{"compound": "reaction Ir(C2H4)2(acac)* → Ir(C2H4)(acac)* + C2H4* on Ir(111) precovered with 5.6 NH per nm²", "system": "1.61 nm² cell, acac: acetylacetonate", "method": "RPBE//rev-vdW-DF2", "remark": "the layer has a lower arrangement that the search missed; the layer rearranges into a higher form than its reference, and a lower one may exist; the search may have missed a lower arrangement of the layer; the reactant is unbound in this method, so this means little", "activation barrier from the adsorbed reactant [eV]": 0.79}
{"compound": "H-elimination step cyclo[C(CH2CH3)CH2CH2CH2CH2]* → cyclo[C(CH2CH3)CH2CH2CH2CH]* + H* on a CoSi2(110) slab with Co/Si termination", "method": "RPBE//rev-vdW-DF2", "activation barrier from the adsorbed reactant [eV]": 0.52}
{"compound": "splitting of surface-bound SiH2I2 into surface-bound SiHI2 and H on the Co/Si-terminated (100) face of CoSi already carrying 3.4 CH2CHCH2 adsorbates per square nanometer", "system": "A = 1.17 nm²", "method": "optB88-vdW//rev-vdW-DF2", "remark": "the same calculation in rev-vdW-DF2 missed its lab check on clean surfaces' barriers; the layer rearranges into a higher form than its reference, and a lower one may exist; it may split as it lands", "activation barrier from the adsorbed reactant [eV]": 0.02}
{"compound": "*CH2CHCH → *CHCHCH + *H over Pt(111)", "method": "RPBE//rev-vdW-DF2", "activation barrier from the adsorbed reactant [eV]": 0.92}
{"compound": "reaction Ni(CH2CHCH2)(Cp)* → Ni(Cp)* + CH2CHCH2* on Si-terminated NiSi2(111) precovered with 5.2 H per nm²", "system": "A = 1.15 nm²", "method": "RPBE//rev-vdW-DF2", "remark": "the layer rearranges into a higher form than its reference, and a lower one may exist; DFT didn't follow the whole path", "activation barrier from the adsorbed reactant [eV]": 0.48, "energy of the transition state relative to the gas-phase reactant [eV]": 0.31, "energy of the transition state less that on the clean surface, both relative to the gas [eV]": 0.49}
{"compound": "O loss from adsorbed HCHO to give CH2* and O* on Mo(110) after preadsorption of 2.3 C5H5 per nm²", "system": "A = 1.75 nm²", "method": "optB88-vdW//rev-vdW-DF2", "remark": "the same calculation in rev-vdW-DF2 missed its lab check on clean surfaces' barriers", "activation barrier from the adsorbed reactant [eV]": 0.43, "reverse activation barrier from the separately adsorbed products [eV]": 2.11}
{"compound": "elementary step CH3CCHCCH2* → CH2CCHCCH2* + H* on the Al-terminated (100) surface of RuAl at a preadsorbed Al coverage of 7.4 nm⁻²", "system": "A = 1.07 nm²", "method": "RPBE//rev-vdW-DF2", "activation barrier from the adsorbed reactant [eV]": 1.56, "reverse activation barrier from the separately adsorbed products [eV]": 1.17, "energy of the transition state less that on the clean surface, both relative to the gas [eV]": 0.10}
{"compound": "reaction Ti(cyclo[CCHCHCHCHCH])(C6H6)* → Ti(C6H6)* + cyclo[CCHCHCHCHCH]* on Si-terminated TiSi(210) (axes b < c < a)", "method": "RPBE//rev-vdW-DF2", "remark": "an adsorbate's ring lies on the surface, and has nearly left its metal; the saddle has no imaginary mode on a rigid slab", "activation barrier from the adsorbed reactant [eV]": 0.31}
{"compound": "reaction NO* → N* + O* on Si/Ti-terminated C54-TiSi2(131) (axes a < b < c)", "method": "rev-vdW-DF2", "remark": "this method missed its lab check", "activation barrier from the adsorbed reactant [eV]": 0.37}
{"compound": "elementary step (CH3)3CNH2* → CH3C(CH2)(CH3)NH2* + H* on Cl-covered Rh(111) with 6.0 preadsorbed Cl atoms per nm²", "system": "A = 1.01 nm²", "method": "optB88-vdW//rev-vdW-DF2", "remark": "the same calculation in rev-vdW-DF2 missed its lab check on clean surfaces' barriers; the barrier may be too high, as the path starts above the reactants' lowest state", "activation barrier from the adsorbed reactant [eV]": 0.88, "energy of the transition state less that on the clean surface, both relative to the gas [eV]": 0.24}
{"compound": "elementary step *N2H4 → *NH2NH + *H on Ru(0001) in the presence of 1.9 adsorbed MeCp per nm²", "system": "A = 1.59 nm²", "method": "rev-vdW-DF2", "remark": "this method missed its lab check on clean surfaces' barriers", "activation barrier from the adsorbed reactant [eV]": 0.65, "reverse activation barrier from the separately adsorbed products [eV]": 1.65}
{"compound": "elementary step HBr* → Br* + H* on the Al-terminated Al3Ta(110) surface bearing 7.2 pre-adsorbed Br per nm²", "system": "A = 1.4 nm²", "method": "r2SCAN+rVV10//rev-vdW-DF2", "remark": "the same calculation in rev-vdW-DF2 missed its lab check on clean surfaces' barriers; the surface itself rearranges; the layer has a lower arrangement that the search missed; may include a further rebuilding of the surface; the saddle is mainly another motion than the bond's breaking", "activation barrier from the adsorbed reactant [eV]": 0.29}